r2SCAN+rVV10 gives a bilayer of ZrSSe (S-Zr-Se from the bottom) sliding from AbC AcB to AbC BaC stacking (registry given bottom first, anions in caps) (remark: not checked against measurements) an energy barrier for layer sliding, leaving AbC AcB stacking of 11.24 meV per unit cell and a maximum interlayer shear stress for sliding out of AbC BaC stacking of 254 MPa. r2SCAN+rVV10 in VASP predicts that BCl3 adsorbed on bare ZrN(100) (coverage 0.73 per nm², intact) (remark: this method missed its lab check) has a ΔE_ads (negative means binding) of -3.05 eV. r2SCAN on r2SCAN+rVV10 geometries gives 2H-phase MoS₂ (P63/mmc) with 1.56% As-for-S substitution (dopant concentration 5.8×10²⁰ cm⁻³) (layered crystal in bulk form, neutral dopant superlattice, r2SCAN+rVV10 cell parameters of the undoped host, SOC excluded) (remark: not checked against measurements) a VBM position above E_F of 0.296 eV and a depth of E_F below the CB edge of 1.284 eV. transition-state theory on HSE06-D3(BJ)//r2SCAN+rVV10 with a ωB97M-V cluster correction predicts that the reaction O-H* + Ge(OMe)4 → O-Ge(OMe)3* + MeOH (first ligand exchange) on α-cristobalite SiO₂(101) at a hydroxyl coverage of 4.9 nm⁻² (one OH per silanol Si) (cell area 1.63 nm²) (remark: r2SCAN+rVV10 missed its lab check on barriers) has a base-10 logarithm of the forward reaction rate constant (s⁻¹) from the adsorbed complex at 100 °C of 0.1, a base-10 logarithm of the forward reaction rate constant (s⁻¹) from the adsorbed complex at 200 °C of 2.6, a base-10 logarithm of the forward reaction rate constant (s⁻¹) from the adsorbed complex at 300 °C of 4.2 and a base-10 logarithm of the forward reaction rate constant (s⁻¹) from the adsorbed complex at 400 °C of 5.4. rev-vdW-DF2//r2SCAN+rVV10 gives the reaction La* + 3 Cl* + C2H6(g) → La vacancy + LaCl2(C2H5)(g) + HCl(g) at a top La atom (originally bonded to 8 Cl) on LaCl3(10-10) (1.96 nm² cell) (remark: r2SCAN+rVV10 missed its lab check on which materials etch) a ΔE_overall per atom removed of 7.03 eV. PBE0-D3(BJ)//ωB97X-D3(BJ) gives the pre-reactive complex in the gas-phase reaction of ZrF₄ with CH₃CH(CH₃)OH forming Zr(CH₃CH(CH₃)O)F₃ and HF (S = 0) (remark: not checked against measurements) an enthalpy relative to the separated reactants at 298 K of -82.6 kJ mol⁻¹. ωB97M-V/SMD//B3LYP-D4 gives the aqueous cleavage of the Ge-Ge bond of Ge(OGeH3)2(GeH3)-GeH3 (a cluster model of germanium under its native oxide) by water (3 further explicit waters, in pure water, associative path) (remark: this method missed its lab check; the change with temperature is unreliable; ωB97M-V's barriers for Ge and SiGe are far above those from measured etch rates) an effective activation Gibbs energy at 80 °C (maximum rise above the lowest preceding minimum, reactants included) of 149.0 kJ mol⁻¹, a log10 of the pseudo-first-order Eyring rate constant per bond in s⁻¹ at 80 °C in pure water of -9.2, an effective activation Gibbs energy at 160 °C (maximum rise above the lowest preceding minimum, reactants included) of 164.5 kJ mol⁻¹ and a log10 of the pseudo-first-order Eyring rate constant per bond in s⁻¹ at 160 °C in pure water of -6.9. LAK on r2SCAN geometries predicts that an O atom (bonded to 2 In and 1 Ga; 2.99 Å from the defect) at an O vacancy (charge +2; the missing O was bonded to 4 In; nearest metals In at 2.3 Å, In at 2.4 Å, In at 2.5 Å, In at 2.8 Å and In at 3.0 Å) in non-crystalline In-Ga oxide of metal composition In:Ga = 2:1 (remark: such values missed their lab check; a learned potential made the glass) has a C_Q(¹⁷O) of 4.65 MHz.